First-principles data

compound  symmetry  lab value  functional  result
Ga6P5As  P3m1  -  PBE  volumetric mass density 4.211 g cm⁻³; avg. NN distance rNN 2.394 angstrom; lattice parameter along the a axis 3.908 angstrom; c lattice constant 19.32 angstrom; average of the 4 shortest interatomic distances from the Ga site 2.401 angstrom
ZnHF  F-43m  -  PBE  volumetric mass density 4.655 g cm⁻³; avg. NN distance rNN 2.147 angstrom; lattice parameter along the a axis 4.958 angstrom; average of the 8 shortest interatomic distances from the Zn site 2.147 angstrom
AgPtCu  P3m1  -  PBEsol  volumetric mass density 14.13 g cm⁻³; avg. NN distance rNN 2.638 angstrom; lattice parameter along the a axis 2.737 angstrom; c lattice constant 6.639 angstrom; average of the 12 shortest interatomic distances from the Ag site 2.753 angstrom
CuNbO3  R3c  -  r²SCAN  volumetric mass density 6.118 g cm⁻³; avg. NN distance rNN 1.941 angstrom; lattice parameter along the a axis 5.197 angstrom; c lattice constant 14.24 angstrom; d_min(Cu–any atom) 1.979 angstrom
ordered In0.5Al0.5BN2  P3m1  -  PBE  volumetric mass density 4.836 g cm⁻³; avg. NN distance rNN 1.694 angstrom; lattice parameter along the a axis 2.952 angstrom; c lattice constant 9.984 angstrom; average of the 4 shortest interatomic distances from the B site 1.720 angstrom
gallium(II) selenide  Fm-3m  GaSe (hexagonal, layered): density = 5.03 g/cm³  PBE+D3(BJ)  volumetric mass density 6.090 g cm⁻³; avg. NN distance rNN 2.727 angstrom; lattice parameter along the a axis 5.453 angstrom; d_min(Ga–any atom) 2.727 angstrom
Sc2YAlO6 (scandium yttrium aluminum oxide)  R3  -  PBEsol  volumetric mass density 4.390 g cm⁻³; avg. NN distance rNN 1.998 angstrom; lattice parameter along the a axis 5.296 angstrom; c lattice constant 14.10 angstrom; average of the 6 shortest interatomic distances from the Y site 2.267 angstrom
intermetallic Ir3Pb  Pm-3m  -  r²SCAN  volumetric mass density 19.98 g cm⁻³; avg. NN distance rNN 2.845 angstrom; lattice parameter along the a axis 4.023 angstrom; average of the 12 shortest interatomic distances from the Pb site 2.845 angstrom
InB5N6  Cm  -  rev-vdW-DF2  volumetric mass density 3.948 g cm⁻³; avg. NN distance rNN 1.513 angstrom; lattice parameter along the a axis 4.533 angstrom; b 7.678 angstrom; c lattice constant 6.485 angstrom; angle between the a and c axes of the conventional cell 109.5 degrees
SrZrO3  Amm2  SrZrO3 (Pnma): density = 5.48 g/cm³  PBE  volumetric mass density 5.156 g cm⁻³; avg. NN distance rNN 2.168 angstrom; lattice parameter along the a axis 4.164 angstrom; b 5.889 angstrom; c lattice constant 5.959 angstrom; average of the 5 shortest interatomic distances from the Sr site 2.743 angstrom
Pb3C2Ge  P3m1  -  PBEsol  volumetric mass density 9.020 g cm⁻³; avg. NN distance rNN 2.426 angstrom; lattice parameter along the a axis 3.706 angstrom; c lattice constant 22.23 angstrom; d_avg (Pb site to first-shell neighbours) 2.427 angstrom
Li2VNbS6 (lithium vanadium niobium sulfide)  R3  -  PBE  volumetric mass density 3.098 g cm⁻³; avg. NN distance rNN 2.304 angstrom; lattice parameter along the a axis 6.252 angstrom; c lattice constant 16.63 angstrom; average of the 6 shortest interatomic distances from the V site 2.401 angstrom